Simulation summary

| crystal | case | theory | remark | result |
|---|---|---|---|---|
| amorphous In-Zn-O with In:Zn = 1:3 | O atom (bonded to 2 In and 2 Zn; 3.25 Å from the defect) at interstitial H (charge -1; as H on metal; nearest metals Zn at 1.6 Å, Zn at 1.7 Å, In at 3.0 Å, Zn at 3.0 Å and In at 3.1 Å) | r2SCAN meta-GGA | such values missed their lab check; a learned potential made the glass; the structure isn't a minimum in HSE06; usually not the lowest form at this charge | C_Q(¹⁷O) 3.92 MHz; electric field gradient asymmetry parameter 0.21 |
| amorphous In-Ga-O with In:Ga = 1:2 | O atom (bonded to 1 In and 2 Ga; 3.76 Å from the defect) at an O vacancy (charge 0; the missing O was bonded to 2 In and 1 Ga; nearest metals Ga at 1.6 Å, In at 1.7 Å, In at 2.7 Å, In at 2.9 Å and Ga at 3.4 Å) | HSE06 on r2SCAN geometries | such values missed their lab check; a learned potential made the glass | C_Q(¹⁷O) 5.50 MHz |
| non-crystalline InGaZnO4 formed by cooling at 3 kelvin per picosecond | O atom (bonded to 3 In and 1 Ga; 3.03 Å from the defect) at an O vacancy holding one H (charge -1; as H on metal; the missing O was bonded to 1 In, 1 Ga and 1 Zn; nearest metals Ga at 1.6 Å, In at 1.9 Å, Zn at 1.9 Å, Ga at 3.2 Å and In at 3.5 Å) | r2SCAN meta-GGA | such values missed their lab check; a learned potential made the glass; metals trap two of the electrons, and in HSE06 such forms are almost never as stable as charge +1; includes a lasting rearrangement of the glass | C_Q(¹⁷O) 3.40 MHz; electric field gradient asymmetry parameter 0.80 |
| a-In–Ga–Zn–O with cation ratio In:Ga:Zn = 1:3:6 | O atom (bonded to 1 In, 1 Ga and 2 Zn; 2.99 Å from the defect) at an O vacancy (charge 0; the missing O was bonded to 1 Ga and 2 Zn; nearest metals Zn at 1.3 Å, Ga at 1.6 Å, Ga at 2.8 Å, Zn at 2.9 Å and Zn at 3.4 Å) | r2SCAN meta-GGA | such values missed their lab check; a learned potential made the glass | C_Q(¹⁷O) 1.65 MHz; electric field gradient asymmetry parameter 0.85 |